DFT results

- Ga5Sn (space group Cmmm, no. 65): DFT-PBEsol enthalpy of formation 0.0 eV atom⁻¹
- TlSiO3 (space group P-31m, no. 162): MS-PBEl enthalpy of formation -1.3 eV atom⁻¹
- Li2Tl2STe2Se (space group C2, no. 5): DFT-PBEsol enthalpy of formation -0.5 eV atom⁻¹
- YNiAl (space group P-62m, no. 189): LAK enthalpy of formation -0.5 eV atom⁻¹
- AgAl4 (space group R-3m, no. 166): SevenNet-l3i5 (machine-learned potential) enthalpy of formation 0.0 eV atom⁻¹
- TiIrAgGa (space group F-43m, no. 216): MACE-MPA-0 (machine-learned potential) enthalpy of formation -0.4 eV atom⁻¹
- BaGa4Al3 (space group P4/mmm, no. 123): DFT-PBEsol enthalpy of formation -0.2 eV atom⁻¹
- Mg3CdAt8 (space group I-42m, no. 121): PET-MAD-S 1.6+D3(BJ) (machine-learned potential) enthalpy of formation -0.9 eV atom⁻¹
- SrMgSn2Al (space group I-4m2, no. 119): PET-OMAD-S (machine-learned potential) enthalpy of formation -0.4 eV atom⁻¹
- SrCaPb2TeSe3 (space group Pm, no. 6): DFT (LDA) (remark: doubtful: it includes the strain energy of another functional's geometry) enthalpy of formation -1.2 eV atom⁻¹
- SrGe5Te6 (space group C2/m): DFT-HSE06 enthalpy of formation -0.3 eV atom⁻¹
- MgPt3S8 (space group R-3m, no. 166): HSE06+D3(BJ) enthalpy of formation -0.5 eV atom⁻¹
- Ti2Al3 (space group P4/m, no. 83): DFT-HSE06 enthalpy of formation -0.5 eV atom⁻¹
- Nb4CN2 (space group I-4m2, no. 119): r²SCAN+D3(BJ)-ATM+SOC enthalpy of formation -1.0 eV atom⁻¹
- B4As3P (space group P-43m, no. 215): DFT-PBEsol enthalpy of formation -0.1 eV atom⁻¹
- Pb4S3Te (space group C2/m, no. 12): DFT-PBEsol enthalpy of formation -0.5 eV atom⁻¹
- Mg2La2Cu2Si3Ge (space group C2, no. 5): DFT-HSE06 enthalpy of formation -0.5 eV atom⁻¹
- Sr2Sc (space group R-3m): AM05 enthalpy of formation 0.3 eV atom⁻¹
- LaZn3Ga (space group I4mm, no. 107): r²SCAN+rVV10 enthalpy of formation -0.5 eV atom⁻¹
- Sr6SSe3Te2 (space group C2/m): DFT-PBEsol enthalpy of formation -2.0 eV atom⁻¹
- CsRbIn2Cl6 (space group Cm, no. 8): AM05 (remark: doubtful: it includes the strain energy of another functional's geometry) enthalpy of formation -1.4 eV atom⁻¹
- BiNbO4 (space group P2/c, no. 13): SevenNet-0+D3(BJ) (machine-learned potential) enthalpy of formation -2.1 eV atom⁻¹
- MgLa2Y (space group P4mm, no. 99): SOGGA enthalpy of formation 0.0 eV atom⁻¹
- HfTiMnIr (space group P4mm): DFT-r2SCAN enthalpy of formation -0.6 eV atom⁻¹
- Ti2SnGeO8 (space group Cmmm): DFT-PBEsol enthalpy of formation -2.4 eV atom⁻¹
- Sr2MnZnO2Te2 (space group Cm, no. 8): DFT-HSE06 enthalpy of formation -1.8 eV atom⁻¹
- Y6AlSn (space group P4/mmm, no. 123): DFT-HSE06 (remark: doubtful: it includes the strain energy of another functional's geometry) enthalpy of formation -0.3 eV atom⁻¹
- Sb3AlN3P (space group P3m1, no. 156): MACE-MPA-0 (machine-learned potential) (remark: doubtful: it relaxed to a cell whose proportions differ from the given one's by over 8%) enthalpy of formation 0.1 eV atom⁻¹
- LaAuGa6 (space group P4/mmm, no. 123): PET-OMat-S (machine-learned potential) enthalpy of formation -0.4 eV atom⁻¹
- Mg6Ga3SiGe2 (space group C2, no. 5): PET-OMat-S (machine-learned potential) enthalpy of formation -0.1 eV atom⁻¹
- RbTlSe (space group R3m, no. 160): DFT-HSE06 enthalpy of formation -0.8 eV atom⁻¹
- BaRhCu2 (space group R-3m): DFT (LDA) enthalpy of formation 0.0 eV atom⁻¹